Computed values

According to PBEsol, the (110) facet of tetragonal Ta₂N in I4₁/amd, no. 141 (6.2 Å thick) has a density of electronic states g(E) within roughly 0.2 eV on either side of the Fermi level of 0.831 states/eV per atom. According to revPBE, the (001) facet of fcc Ir in Fm3̄m, no. 225 (21.1 Å thick) has a density of electronic states g(E) within roughly 0.2 eV on either side of the Fermi level of 1.057 states/eV per atom.